{"compound": "Al2InBiS6", "space_group": "C2/c", "method": "r²SCAN + spin-orbit coupling", "valence spin splitting [meV]": 0.00, "valence spin splitting coefficient α [eV Å]": 0.00, "conduction spin splitting [meV]": 0.00, "conduction spin splitting coefficient α [eV Å]": 0.00}
{"compound": "Al3CoMg3Si2", "space_group": "P-62m", "method": "r2SCAN", "states at the Fermi level per eV per atom of its element (Co 3d)": 0.34, "states at the Fermi level per eV per atom of its element (Al 3p)": 0.15, "states at the Fermi level per eV per atom of its element (Si 3p)": 0.43}
{"compound": "ordered LaI1.5Cl1.5", "space_group": "P-6", "method": "r²SCAN+rVV10", "field gradient Vzz (I) [×10²¹ V/m²]": 11.1, "field gradient's asymmetry (I)": 0.51, "quadrupole coupling size (I) [MHz]": 184, "highest NQR line (I) [MHz]": 52.8, "field gradient Vzz (Cl) [×10²¹ V/m²]": -6.04, "field gradient's asymmetry (Cl)": 0.19}
{"compound": "In2Pt3As", "space_group": "Cmcm", "method": "r2SCAN", "absorption of a small sphere in water (400 to 700 nm) [μm²/μm³]": 19, "absorption of a small sphere in water (700 to 1350 nm) [μm²/μm³]": 5.7}
{"compound": "Ca3AlTi2Si3O14F", "space_group": "P-1", "method": "r²SCAN + spin-orbit coupling", "valence spin splitting [meV]": 0.00, "valence spin splitting coefficient α [eV Å]": 0.00, "conduction spin splitting [meV]": 0.00, "conduction spin splitting coefficient α [eV Å]": 0.00}
{"compound": "C2H3CuN4S", "space_group": "P21/c", "method": "r²SCAN+rVV10", "field gradient Vzz (Cu) [×10²¹ V/m²]": 6.75, "field gradient's asymmetry (Cu)": 0.63, "quadrupole coupling size (Cu) [MHz]": 35.9, "highest NQR line (Cu) [MHz]": 19.1, "field gradient Vzz (S) [×10²¹ V/m²]": -21.3, "field gradient's asymmetry (S)": 0.80}
{"compound": "BiSnLa4Se2", "space_group": "P2/m", "method": "r²SCAN+rVV10", "electrons per atom (filled shells, Sn 5p)": 3.0, "band centre from the Fermi level (filled shells, Sn 5p) [eV]": -1.26, "electrons per atom (filled shells, Bi 6s)": 1.5, "band centre from the Fermi level (filled shells, Bi 6s) [eV]": -10.70, "electrons per atom (filled shells, Bi 6p)": 3.6, "band centre from the Fermi level (filled shells, Bi 6p) [eV]": -2.17}
{"compound": "BaIn2Ga2", "space_group": "I4/mmm", "method": "r2SCAN", "mean Bader basin volume (Ba) [Å³]": 27.9, "mean Bader basin volume (In) [Å³]": 26.8, "mean Bader basin volume (Ga) [Å³]": 24.1}
{"compound": "ordered Ba0.25Ca0.75Al2", "space_group": "R3m", "method": "r2SCAN", "bulk modulus [GPa]": 54}
{"compound": "Co2MgY6", "space_group": "Immm", "method": "r2SCAN", "mean Bader basin volume (Y) [Å³]": 23.2, "mean Bader basin volume (Mg) [Å³]": 33.8, "mean Bader basin volume (Co) [Å³]": 30.7}
{"compound": "Ni7Er3B2", "space_group": "P63/mmc", "method": "r2SCAN", "interband ε2 (3 eV)": 12, "interband ε2 (5 eV)": 6.9}
{"compound": "HgBa2Sb2", "space_group": "Cmc21", "method": "r²SCAN+rVV10 shifted to the HSE06 gap", "refractive index at 589 nm (along a)": 4.48, "refractive index at 589 nm (along b)": 4.16, "refractive index at 589 nm (along c)": 4.34}
{"compound": "V2Fe2Co2GeSi", "space_group": "P-4m2", "method": "r2SCAN", "magnetic moment [μB per atom]": 0.50}
{"compound": "Ga4Au4Sr3", "space_group": "Immm", "method": "r2SCAN", "unscreened plasma energy of free electrons [eV]": 4.29, "least unscreened plasma energy over polarisations [eV]": 3.26, "lowest plasmon [eV]": 12.07, "plasmonic quality −ε1/ε2 at 633 nm": 0.90, "sunlight absorbed by an opaque piece [%]": 31, "daylight through a 10 nm film [%]": 35}
{"compound": "Ni2CoV2O8", "space_group": "Cmce", "method": "r²SCAN+U", "elastic constant (C11) [GPa]": 214, "elastic constant (C12) [GPa]": 90.1, "elastic constant (C13) [GPa]": 92.2, "elastic constant (C22) [GPa]": 248, "elastic constant (C23) [GPa]": 94.0, "elastic constant (C33) [GPa]": 233}
{"compound": "LaSb3Te6", "space_group": "P21/m", "method": "r²SCAN+rVV10", "bulk over shear modulus": 2.19, "longitudinal sound speed [km/s]": 2.75, "transverse sound speed [km/s]": 1.47, "mean sound speed [km/s]": 1.64, "Debye temperature [K]": 150, "minimum lattice thermal conductivity [W/(m K)]": 0.30}
{"compound": "AlZn11Ca", "space_group": "C2/m", "method": "r2SCAN", "permittivity at 633 nm (ε1)": -22, "permittivity at 633 nm (ε2)": 37}
{"compound": "WSnPbO6", "space_group": "P-31c", "method": "r²SCAN shifted to the HSE06 gap", "refractive index at 589 nm (across c)": 2.32, "refractive index at 589 nm (along c)": 2.31}
{"compound": "SrBa2", "space_group": "P-3m1", "method": "r2SCAN", "remark": "metallic, and in good metals electrons carry most of the heat", "bulk over shear modulus": 1.45, "longitudinal sound speed [km/s]": 2.36, "transverse sound speed [km/s]": 1.41, "mean sound speed [km/s]": 1.56, "Debye temperature [K]": 117, "minimum lattice thermal conductivity [W/(m K)]": 0.18}
{"compound": "Pd5La3Si", "space_group": "Imma", "method": "r2SCAN", "mean Bader basin volume (La) [Å³]": 21.4, "mean Bader basin volume (Pd) [Å³]": 22.3, "mean Bader basin volume (Si) [Å³]": 13.9}
{"compound": "IrFeYO6", "space_group": "P-31c", "method": "r²SCAN+U", "mean Bader basin volume (Y) [Å³]": 12.0, "mean Bader basin volume (Fe) [Å³]": 8.1, "mean Bader basin volume (Ir) [Å³]": 10.7, "mean Bader basin volume (O) [Å³]": 12.2}
{"compound": "Ir2Fe", "space_group": "P-3m1", "method": "r2SCAN", "bulk modulus [GPa]": 284}
{"compound": "BiHo3Na4O8", "space_group": "R-3m", "method": "r2SCAN", "field gradient Vzz (Bi) [×10²¹ V/m²]": 6.32, "field gradient's asymmetry (Bi)": 0.00, "quadrupole coupling size (Bi) [MHz]": 64.5, "highest NQR line (Bi) [MHz]": 10.7}
{"compound": "CoFe4Ta", "space_group": "F-43m", "method": "r2SCAN", "volume [Å³ per atom]": 12.5}